DFT results

We ran r2SCAN+rVV10 on full-Heusler MnCu₂In(110) (d_slab = 6.5 Å) (remark: doubtful) and found that its DOS near E_F (about ±0.2 eV) is 0.414 states/eV per atom.